Computed values

PBEsol run on Fe2CrCSn [P4/mmm], -1% biaxial strain in the (001) plane (remark: doubtful) finished: E_MCA (positive: easy axis, negative: easy plane) = -0.042 meV atom⁻¹, magnetocrystalline anisotropy energy density (positive for an easy axis) = -0.595 MJ/m³
PBEsol run on CrPt5P [P4/mmm] (remark: doubtful) finished: E_MCA (positive: easy axis, negative: easy plane) = -0.261 meV atom⁻¹, magnetocrystalline anisotropy energy density (positive for an easy axis) = -2.833 MJ/m³
PBEsol run on trigonal Fe3PtNi2 [P3m1, no. 156] (remark: doubtful) finished: E_MCA (positive: easy axis, negative: easy plane) = 0.168 meV atom⁻¹, magnetocrystalline anisotropy energy density (positive for an easy axis) = 2.256 MJ/m³
PBEsol run on tetragonal FePt2Ni [I4/mmm, no. 139] (remark: doubtful) finished: E_MCA (positive: easy axis, negative: easy plane) = 0.731 meV atom⁻¹, magnetocrystalline anisotropy energy density (positive for an easy axis) = 8.920 MJ/m³, orbital contribution to the magnetic moment of the most magnetic element = 0.085 μB
PBEsol run on L10 iron platinum [P4/mmm, no. 123], under 8 GPa pressure (remark: doubtful: differences from other cells or methods may come from unequal k-meshes, smearings or other settings) finished: E_MCA (positive: easy axis, negative: easy plane) = 1.559 meV atom⁻¹, magnetocrystalline anisotropy energy density (positive for an easy axis) = 19.25 MJ/m³ [measured: FePt (L1_0, P4/mmm) at ambient pressure: magnetic anisotropy constant 6.6 MJ/m³ (uniaxial Ku)]
rVV10 run on RhNi4 [I4/mmm], +2% biaxial strain in the (001) plane, other dimensions held (remark: doubtful: the k-mesh, or the interpolation on it, may be too coarse) finished: E_MCA (positive: easy axis, negative: easy plane) = 0.092 meV atom⁻¹, magnetocrystalline anisotropy energy density (positive for an easy axis) = 1.187 MJ/m³
LDA run on orthorhombic Co4PdFe [Pmm2, no. 25] (remark: doubtful) finished: E_MCA (positive: easy axis, negative: easy plane) = 0.007 meV atom⁻¹, magnetocrystalline anisotropy energy density (positive for an easy axis) = 0.108 MJ/m³
LDA run on tetragonal W2FeB2 [P4/mbm, no. 127] (remark: doubtful) finished: E_MCA (positive: easy axis, negative: easy plane) = 0.117 meV atom⁻¹, magnetocrystalline anisotropy energy density (positive for an easy axis) = 1.828 MJ/m³
PBEsol run on Fe3InSn2 [P6/mmm] (remark: not the ground state; doubtful) finished: E_MCA (positive: easy axis, negative: easy plane) = 0.082 meV atom⁻¹, magnetocrystalline anisotropy energy density (positive for an easy axis) = 0.764 MJ/m³
LDA run on MnAuNiAl [Pmmm] (remark: not the ground state) finished: E_MCA (positive: easy axis, negative: easy plane) = -0.077 meV atom⁻¹, magnetocrystalline anisotropy energy density (positive for an easy axis) = -0.957 MJ/m³, orbital contribution to the magnetic moment of the most magnetic element = 0.022 μB, Hill-averaged Poisson ratio = 0.325, longitudinal sound velocity v_l (polycrystalline) = 5.114 km/s, polycrystalline transverse sound velocity = 2.606 km/s
PBEsol run on tetragonal Co4Ni3Ga [I4/mmm, no. 139], same cell size and shape as Pt4Ni3Ga (remark: doubtful) finished: E_MCA (positive: easy axis, negative: easy plane) = 0.012 meV atom⁻¹, magnetocrystalline anisotropy energy density (positive for an easy axis) = 0.142 MJ/m³
rev-vdW-DF2 run on 1T-VTe2 [P-3m1], +3% biaxial strain in the (0001) plane (remark: doubtful) finished: E_MCA (positive: easy axis, negative: easy plane) = -0.359 meV atom⁻¹
LDA run on CoAg [R-3m], -0.8% biaxial strain in the (0001) plane (remark: doubtful: differences from other cells or methods may come from unequal k-meshes, smearings or other settings) finished: E_MCA (positive: easy axis, negative: easy plane) = -0.097 meV atom⁻¹, magnetocrystalline anisotropy energy density (positive for an easy axis) = -1.189 MJ/m³